benzotriazole adsorbed on α-cristobalite SiO2(101) with 4.9 single silanols per nm² (coverage 0.61 per nm², intact) was studied in RPBE-D3//r²SCAN+rVV10 (remark: the same calculation in r2SCAN+rVV10 missed its lab check), where its adsorption energy (negative if bound) equals -0.97 eV.
ZnMe2 adsorbed on a free monolayer of MoS2 (coverage 0.72 per nm², intact) was studied in ωB97M-V//r²SCAN+rVV10 (remark: not checked against measurements), where its adsorption energy (negative if bound) equals -0.39 eV.
hexafluorobutadiene adsorbed on AlN(0001), with NH2 on three in four of the top Al atoms and NH3 on the rest (coverage 1.00 per nm², intact) was studied in ωB97M-V//r²SCAN+rVV10 (remark: not checked against measurements; the slab has an unscreened polarization field; at best metastable, as a reacted form is lower in r2SCAN+rVV10), where its adsorption energy (negative if bound) equals -0.48 eV.
Within RPBE, NH2 adsorbed on a bare TiN(100) slab (coverage 0.86 per nm², intact) (remark: the same calculation in r2SCAN+rVV10 missed its lab check) is found to have an adsorption energy (negative if bound) of -2.48 eV.
NH3 adsorbed on aminated monoclinic HfO2 (001) with surface densities of 3.8 bridging NH2 and 3.8 bridging OH per nm² (coverage 0.95 per nm², intact) was studied in r²SCAN+rVV10 (remark: not checked against measurements; the surface is metastable, as it has a lower form), where its adsorption energy (negative if bound) equals -0.96 eV.
adsorbed SF4 on hydroxylated alpha-Al2O3(0001), 15.3 bridging OH/nm² (coverage 0.73 per nm², intact) was studied in r²SCAN+rVV10 (remark: not checked against measurements), where its adsorption energy (negative if bound) equals -0.80 eV.
MeCpH adsorbed on Si-terminated PtSi(011) (axes b < a < c) (MeCpH: 1-methylcyclopentadiene) was studied in rev-vdW-DF2 (remark: this method missed its lab check), where its adsorption energy (negative if bound) equals -2.18 eV and its formation energy (against CH4(g) and H2(g)) equals 4.29 eV.
H2S on β-Si3N4(0001) with 6.0 Cl and 6.0 NH per nm² (coverage 0.67 per nm², intact) was studied in rev-vdW-DF2//r²SCAN+rVV10 (remark: not checked against measurements), where its adsorption energy (negative if bound) equals -0.15 eV.